First-principles data

| compound | symmetry | case | method | remark | log₁₀ cv for 50% N trapping at 100 °C (cv in vacancies per host atom) | log₁₀ cv for 50% N trapping at 400 °C (cv in vacancies per host atom) | log₁₀ cv for 50% N trapping at 800 °C (cv in vacancies per host atom) |
|---|---|---|---|---|---|---|---|
| TiB2 | P6/mmm | N trapped at a vacancy of Ti | r2SCAN+rVV10 on rescaled r2SCAN geometries | not checked against measurements | -27.0 | -15.2 | -9.7 |